When SiC (P63mc, No. 186) (6H, (0001)[2-1-10] shear, all other stress components relaxed) is calculated with DFT-r2SCAN, the d(Si–C) of the most stretched bond at shear strain γ = 0% is 1.884 Å, the d(Si–C) of the most stretched bond at shear strain γ = 1.4% is 1.888 Å, the d(Si–C) of the most stretched bond at shear strain γ = 3.5% is 1.895 Å, the d(Si–C) of the most stretched bond at shear strain γ = 7% is 1.907 Å, the d(Si–C) of the most stretched bond at shear strain γ = 10.5% is 1.920 Å and the d(Si–C) of the most stretched bond at shear strain γ = 14% is 1.934 Å.